{"compound": "UWB4 (uranium tungsten boride)", "space_group": "Pbam, no. 55", "method": "r2SCAN", "largest spin moment within a sphere [μB]": 1.56, "best other order less best altermagnet [meV per magnetic atom]": -38}
{"compound": "La2MnPt3Sb4 (lanthanum manganese platinum antimonide)", "space_group": "P-4m2, no. 115", "method": "r2SCAN", "largest spin moment within a sphere [μB]": 3.92}
{"compound": "Y8Te (yttrium telluride)", "space_group": "P-62m, no. 189", "method": "r2SCAN", "largest spin moment within a sphere [μB]": 0.23, "mean spin splitting in the top 1 eV of filled states [eV]": 0.004, "mean spin splitting in the bottom 1 eV of empty states [eV]": 0.007, "largest spin polarisation of a current [%]": 0.0, "best other order less best altermagnet [meV per magnetic atom]": 6.8}
{"compound": "CrF5 (chromium pentafluoride)", "space_group": "P2_1, no. 4", "method": "r2SCAN+U+rVV10", "largest spin moment within a sphere [μB]": 0.83, "best other order less best altermagnet [meV per magnetic atom]": -0.9}